1. MgSn (101) surface [P4/mmm]: DFT-r2SCAN surface energy 0.5 J/m²
2. CsBeF3 [Pnma]: HSE06+D3 energy of formation -3.3 eV per atom
3. InWO4 [P-1]: DFT-r2SCAN bulk modulus 186 GPa
4. ordered Mg0.5Zn0.5Se [Pmn2_1]: perturbation theory (r2SCAN) electronic permittivity, as AMSET was given it 5.2